| Formula | Space group | System | Method | Remark | Formation energy [eV] |
|---|---|---|---|---|---|
| GaAlO3 | R3c | neutral Ga_Al defect, 40-atom cell, from the pure elements | PBEsol | - | 3.07 |
| In2GaP3 | P3m1 | neutral P interstitial, 24-atom cell, from the pure elements | r2SCAN+D3(BJ)-ATM | doubtful: it includes the strain energy of another functional's geometry | 2.93 |
| Bi2Sb2SeTe5 | - | neutral Bi vacancy in a sheet, 20-atom cell, from the pure elements | r2SCAN+rVV10 | doubtful: it includes the strain energy of another functional's geometry | 2.17 |
| In2Al4P3As3 | Cm | neutral As vacancy (next to 3 Al and 1 In), 36-atom cell, from the pure elements | r2SCAN | - | 4.13 |
| TiS3 | P2_1/m | neutral V_S defect (site 3 of 3), under -1% of biaxial strain in the (001) plane, 32-atom cell, Ti-rich | PET-MAD-S 1.6+D3(BJ) (machine-learned potential) | - | -1.22 |
| ZnCd2Hg3S3Te3 | Cm | neutral Ar_i defect, 36-atom cell, from the pure elements | r2SCAN+D4 | doubtful: it includes the strain energy of another functional's geometry | 1.43 |
| HfZrSi2O8 | I-4m2 | neutral Si vacancy (site 1 of 2), 36-atom cell, from the pure elements | PBE | doubtful: it includes the strain energy of another functional's geometry | 14.29 |
| CdZnSiO4 | I2_12_12_1 | neutral Zn_Si defect, 28-atom cell, from the pure elements | MACE-MPA-0 (machine-learned potential) | - | 7.75 |